Ta_6/TaC(100) (clean surface) (lowest-energy geometry found, no chemical reaction with the support) was studied in PBEsol (remark: the same calculation in r2SCAN+rVV10 missed its lab check; a larger cell may hold a lower, longer shape; rests on an intact structure that is metastable against reacting with the surface), where its splitting energy into 3-atom + 3-atom adsorbed clusters equals 3.94 eV.